Computed values

compound & system & functional & remark & lowest unoccupied level of the slab (after the step, with any gaseous product gone, relative to vacuum) [eV] \\
\hline
amorphous SiO$_2$ surface with 4.1 OH groups per square nanometer & reaction O-H* + O-Y(MeCp)2* → (O)2Y(MeCp)* + MeCpH (later ligand exchange; following O-H* + Y(MeCp)3 → O-Y(MeCp)2* + MeCpH; the grafted Y is bonded to one O and one OH of the surface), 1.45 nm² cell & HSE06-D3(BJ)//r2SCAN+rVV10 & one patch of a glass that a learned potential made & -2.26 \\